GGA-PBEsol run on H diffusion along the Σ5 (310)[001] symmetric tilt grain boundary in fcc Ag (remark: the same calculation in r2SCAN missed its lab check) finished: migration barrier of the interstitial H (along [001]) = 0.12 eV, migration barrier of the interstitial H (along [1-30]) = 0.16 eV
RPBE run on H migration along the Σ5 (210)[001] symmetric tilt grain boundary in fcc Rh (remark: the same calculation in r2SCAN missed its lab check) finished: migration barrier of the interstitial H (along [001]) = 0.29 eV, migration barrier of the interstitial H (along [1-20]) = 0.36 eV